The (111) surface of Li7TlGa8Te16 in P-4 was studied in DFT-r2SCAN, where its specific surface energy equals 0.27 J/m2.
the Au1 Cu4 Y1 (211) surface in F-43m, no. 216 was studied in DFT-r2SCAN, where its specific surface energy equals 1.58 J/m2.
the Ba1 C3 Sr1 (11-1) surface in P2$_1$/m, no. 11 was studied in r2SCAN+rVV10, where its specific surface energy equals 0.76 J/m2.
Within DFT-r2SCAN, the (010) surface of Li3In17N18 in Pm is found to have a specific surface energy of 1.40 J/m2.